First-principles data

| crystal | system | theory | remark | result |
|---|---|---|---|---|
| (010) 180° DW in polar Pca21-phase ZrO₂ | no reversal of the tetragonal pattern, no shift of the polar layers, a strained +1.5% and b strained 0% in the plane normal to the polar axis | r2SCAN+rVV10 | not checked against measurements | domain wall energy density 303.5 mJ/m²; barrier for rigid one-step wall motion, O staying in its cation tetrahedron 19.1 mJ/m²; threshold field Eth for barrierless rigid DW displacement at 0 K, O ions remaining in their cation tetrahedra 1.6 MV/cm; polarization jump across the domain wall, O kept within its cation tetrahedron 101.4 μC cm⁻²; excess length normal to the domain wall 10 pm |
| 180° DW on (21-30) in wurtzite-type Al₀.₈₃₃Y₀.₁₆₇N | kinked IDB*, kink spacing 2½ cells, migrating by kink motion, single random configuration of 216 sites | r2SCAN on r2SCAN+rVV10 geometries | not checked against measurements; a lower form on the path isn't counted | domain wall energy density 229 mJ/m² |